| crystal | case | functional | remark | shortest W-C bond length between adsorbate and surface [Å] |
|---|---|---|---|---|
| WF6 adsorbed on bare TiC(100) | coverage 0.82 per nm², intact | vdW-DF2 | at best metastable, as a reacted form is lower in r2SCAN+rVV10 | 2.04 |